Calculated properties

HSE06 run on V_O–N complex near the a-Al2O3/a-In3GaZn2O8 interface, 0.4 Å from interface 2 on the amorphous Al2O3 side (remark: one site in one model; shallow levels aren't counted; includes a wider rearrangement of the stack; a more oxidized form may be more stable) finished: stable charge with the Fermi level at the VBM of amorphous In3GaZn2O8 = 5 e